Calculated properties

The etch reaction MnCl2(s) + H2O(g) → MnCl(OH)(g) + HCl(g) of bulk MnCl2 [R-3m] was studied in RPBE//r2SCAN+rVV10 (remark: only r2SCAN+rVV10 has a lab check's verdict), where its ΔE_rxn per atom removed (overall reaction) equals 1.69 eV.
Within RPBE//r2SCAN+rVV10, the reaction Zr* + 4 F* + 3 HCl(g) → Zr vacancy + ZrFCl3(g) + 3 HF(g) at a top Zr atom (originally bonded to 6 F; already out on the surface, 6.4 Å from its lattice site) on fluorinated (1̄11) facet of m-ZrO₂ carrying 18.0 F per square nanometre (1.33 nm² cell of a rebuilt version of the surface) (remark: r2SCAN+rVV10 missed its lab check on which materials etch; the surface has many rebuilt forms, and lower ones may exist; the surface is metastable, as it has a lower form) is found to have a ΔE_rxn per atom removed (overall reaction) of 1.62 eV.
Within ωB97M-V//r2SCAN+rVV10, the reaction Hf* + 4 F* + 3 HI(g) → HfFI3(g) + 3 HF(g) at the added Hf atom (originally bonded to 6 F) on HfF4(100) with one added HfF4 unit (1.52 nm² cell) (remark: r2SCAN+rVV10 missed its lab check on which materials etch) is found to have a ΔE_rxn per atom removed (overall reaction) of 3.18 eV.